{"compound": "Pd7InGe2", "space_group": "Fmmm, no. 69", "method": "r2SCAN", "N(E) within ~0.4 eV of EF [states/eV per atom]": 0.292}
{"compound": "Cd4HgZn2S7", "space_group": "Cm", "system": "Sb substituting for S (site 3 of 7), 1 in 21", "method": "PBEsol", "ΔE_sub [eV]": 2.69}